Simulation summary

We ran r2SCAN meta-GGA on Nb6Mo (C2/m, no. 12) and found that its ε1 at 633 nm is -3.7 and its imaginary dielectric function ε2(633 nm) is 24. We ran r2SCAN meta-GGA on Ni3Rh2 (I4/mmm, no. 139) and found that its CIE L* is 87, its CIELAB a* is 3, its CIELAB yellow-blue coordinate b* is 0.00 and its chroma (C*ab) is 3.